First-principles data

When the actinium cobalt iron oxide Ac4Co3FeO12 (P-1) is calculated with r2SCAN+U, the calculated band gap is 0.28 eV.